DFT results

HSE06 gives a Fe interstitial in gallium arsenide (charge +2, spin 2, about C3v symmetry) a total spin population on the As atoms of 0.46 electrons, a total spin population on the Fe atoms of 3.42 electrons and a total spin population on the Ga atoms of 0.12 electrons.